## WCo4Al (P-3m1), (10-10) surface, 4.0 Å film
DFT-PBEsol results
surface energy: 2.72 J m-2

## Pb3CdSeTe3 (Cm), (010) surface, 11.0 Å film
DFT-HSE06 results
surface energy: 0.31 J m-2

## MgTiN2 (No. 166), (11-20) slab, 10.5 Å thin film
DFT-r2SCAN results
surface energy: 2.62 J m-2

## NaIn2I3 (Immm), (001) surface, 7.2 Å film
TM results
remark: doubtful: it includes the strain energy of another functional's geometry
surface energy: 0.18 J m-2